{"formula": "ThCo", "sg": "Cmcm", "xc": "r2SCAN+rVV10", "formation energy [eV/atom]": -0.17}
{"formula": "NaLa₃SiS₃", "sg": "I4₁32", "xc": "r²SCAN", "density [g/cm³]": 4.31, "energy above competing phases [meV/atom]": 43, "cohesive energy [eV/atom]": 5.16}
{"formula": "BeAl₂SiN₄", "sg": "Pna2₁", "xc": "HSE06", "calculated least direct gap [eV]": 6.54}
{"formula": "Li₂CuPO₄", "sg": "Pmn2₁", "xc": "r²SCAN", "formation energy [eV/atom]": -2.12}